First-principles data

r2SCAN+rVV10 predicts that a free-standing (111) film of 5 cation layers cut from monoclinic (P21/c) HfO2 (with 5 H2O taken up on each face per 49 Å² cell) (remark: the same calculation in HSE06 missed its lab check; some molecules are loosely bound and turn easily; sensitive to the arrangement of H; the k-mesh can miss a band edge) has an ionisation energy (from the bulk band edge, mean of both faces) of 5.36 eV. r2SCAN+rVV10 gives a β-Ga2O3 film (C2/m phase, (100) orientation, free-standing, 6 cation layers) (Miller indices based on a 12.2 × 3.0 × 5.8 Å unit cell, relaxed in-plane lattice constants, areas taken before relaxation, unpassivated) (remark: not checked against measurements; the k-mesh can miss a band edge) an ionisation energy (mean of both faces) of 7.39 eV, an electron affinity (mean of both faces) of 4.41 eV and a theoretical band gap (counting any surface states) of 2.98 eV.